{"compound": "the gas-phase abstraction ScCl3 + SiH3 → ScCl2 + SiH3Cl", "method": "ωB97X-D3(BJ)", "reaction entropy ΔSr (298 K, 1 bar) [J/(mol K)]": -8.3, "zero-point energy correction to the reaction enthalpy [kJ mol⁻¹]": 8.9}
{"compound": "polar orthorhombic Pca2₁ ZrO₂ with Al on an Zr site paired with a vacant O site at the 180° domain wall on (010)", "system": "Pbca-like wall with tetragonal mode reversed and polar layers in registry, q = +1, defect pair at (0, 0, 0) and (-0.25, -0.25, 0.25) in the nonpolar parent cell, 3-fold coordinated O site, one pair per 54 Å² of wall, wall motion with O passing through the cation plane", "method": "r2SCAN on r2SCAN+rVV10 geometries", "remark": "not checked against measurements; uncorrected for its images' field, which can attract the wall", "energy barrier for the domain wall to step through the defect in the easier direction [eV]": 0.417, "activation energy for the domain wall to step through the defect (harder direction) [eV]": 0.431, "overall energy barrier for the domain wall to pass the defect, easier direction [eV]": 0.946, "overall energy barrier for the domain wall to pass the defect, harder direction [eV]": 0.988}
{"compound": "tungsten (W)", "space_group": "Im-3m, No. 229", "system": "freestanding (111) thin film (t = 0.46 nm), conduction along [1-21] at 300 K, 5 atomic planes thick", "method": "RPBE on rescaled r2SCAN geometries", "remark": "not checked against measurements; very sensitive to the Fermi level", "ballistic-limit G/W [G₀/nm]": 1.91, "Sharvin conductance per unit area [×10¹⁵ S/m²]": 0.321, "ballistic conductance per area normalized to the bulk value": 0.376, "conductivity normalised by its bulk value at the same constant τ": 0.132}
{"compound": "pristine Ir(111)", "system": "O atom (in Cl3MoO; bonded to Mo, and to Ir of the surface) of reacted MoOCl4 (split into Cl3MoO (on Ir) and Cl (on Ir)), at a coverage of 0.98/nm²", "method": "RPBE ΔSCF on r2SCAN+rVV10 geometries", "remark": "not checked against measurements; other products may be lower", "O 1s core-level shift (CLS) from O bound to Mo in gas-phase MoOCl₄ after conversion to the vacuum scale by adding the adsorbate-free surface's work function [eV]": -3.37}
{"compound": "methylated amorphous SiO2 (a model of SiOCH), with 2.8 Si-CH3 and 1.4 OH per nm²", "system": "reaction Ru(tmm)(CO)3 → Ru(tmm)(CO)2* + CO (Ru(tmm)(CO)3 = tricarbonyl(trimethylenemethane)ruthenium) at a full inhibitor layer of 1,3-dimethylimidazol-2-ylidene (bound by IMe + H* → C5H9N2*; 0.7 per nm²), 1.45 nm² cell, gas at 10 Pa", "method": "transition-state theory on HSE06-D3(BJ)//r2SCAN+rVV10", "remark": "not checked against measurements; one patch of a glass that a learned potential made; the slab may have a lower form; with estimated vibrations", "Arrhenius desorption energy E_des of the gaseous product, T = 250 °C [eV]": 0.19, "log10[k_des(product) (s⁻¹)] at 250 °C": 12.2}
{"compound": "removal of one neutral chlorine atom from MoFCl₄⁺ in vacuum to leave MoFCl₃⁺", "method": "ωB97M-V//ωB97X-D3(BJ)", "remark": "not checked against measurements", "dissociation energy (T = 0 K) [eV]": 1.49}
{"compound": "aqueous conversion of [Cu(C4H5O6)(H2O)5]⁺ (octahedral, doublet, ligand bound by 1 carboxyl O, protonated at alcohol O ×2 and carboxyl O) to [Cu(C4H5O6)(H2O)3]⁺ (octahedral, doublet, ligand bound by 2 alcohol OH and 1 carboxyl O, protonated at carboxyl O and coordinated alcohol O ×2)", "system": "balanced by liquid water; ligand, in any protonation state: L-tartrate", "method": "LC-ωPBE-D3(BJ)/SMD//B3LYP-D4 with no outer waters", "remark": "not checked against measurements", "standard Gibbs energy difference (products − reactants) at 25 °C [kJ mol⁻¹]": -4.0}
{"compound": "amorphous InGaZnO4 (cooled at 3 K/ps)", "system": "O atom (bonded to 2 In, 1 Ga and 1 Zn; 3.03 Å from the defect) at an O vacancy holding two H (charge +2; as one H on metal and a hydroxyl; the missing O was bonded to 2 In and 1 Ga; nearest metals Ga at 1.9 Å, In at 2.0 Å, In at 2.3 Å, Ga at 3.3 Å and Zn at 3.6 Å)", "method": "r2SCAN meta-GGA", "remark": "not checked against measurements; a learned potential made the glass; without the cell's charged background, about 0.2 eV higher per unit of positive charge; with the core hole its sign may differ", "O 1s XPS binding energy shift (initial-state approximation) referenced to the mean of all O sites in the defect-free film [eV]": 0.12, "initial-state contribution to the O 1s binding energy shift, referenced to the same atom with no defect present [eV]": 0.06}